First-principles data

r2SCAN molecular dynamics gives one impact of a neutral 25 eV Ar atom on Br-terminated Si(100)-(2×1) (one Br per dimer atom) (normal incidence, aimed at a point 0.1 Å from the middle of the widest gap between the top atoms, trajectory passing 1.90 Å from a Si atom 1.2 Å below the top and 0.15 Å from a Si atom 2.5 Å below the top, slab at 0 K, depth measured down from the host's highest atom, negative above it) (remark: one trajectory, not a mean) a total kinetic energy of the slab atoms after 568 fs of 2.52 eV.
r2SCAN molecular dynamics predicts that one impact of a neutral 75 eV Ar atom on fluorinated monoclinic HfO2(-111), with 18.3 F per nm² (incident along the normal, aimed at a point 0.1 Å from the highest Hf atom, on a line that passes 0.54 Å from F 1.8 Å above the top and 0.10 Å from Hf at the top, slab at 0 K, depths below the host's highest atom, negative above it) (remark: one trajectory, not a mean) has a total kinetic energy of the slab atoms after 154.3 fs of 13.61 eV and a total kinetic energy of the slab atoms after 488.7 fs of 7.71 eV.
r2SCAN molecular dynamics predicts that one impact of a neutral 50 eV Ar atom on β-Si3N4(0001) with 6.0 NH2 and 6.0 NH per nm², after adding 5.3 HCl per nm² (incident along the normal, aimed at a point 0.1 Å from the highest Si atom, on a line that passes 1.22 Å from H 4.1 Å above the top and 0.33 Å from H 3.1 Å above the top, slab at 0 K, depths below the host's highest atom, negative above it) (remark: the total energy wasn't well conserved; one trajectory, not a mean) has a total kinetic energy of the slab atoms after 24.3 fs of 17.74 eV, a total kinetic energy of the slab atoms after 30.1 fs of 23.20 eV, a total kinetic energy of the slab atoms after 63.2 fs of 19.82 eV, a total kinetic energy of the slab atoms after 150.1 fs of 20.48 eV, a total kinetic energy of the slab atoms after 273 fs of 14.31 eV and a total kinetic energy of the slab atoms after 379.4 fs of 11.88 eV.
r2SCAN molecular dynamics predicts that one impact of a neutral 50 eV Ar atom on Mo(110) + 0.5 ML O (3-fold hollow, 2×1) (incident at 30° from the normal, on a line that passes 0.18 Å from Mo at the top and 1.82 Å from O 1.1 Å above the top, slab at 0 K, depths below the host's highest atom, negative above it) (remark: one trajectory, not a mean) has a total kinetic energy of the slab atoms after 113.6 fs of 9.25 eV and a total kinetic energy of the slab atoms after 533.6 fs of 5.76 eV.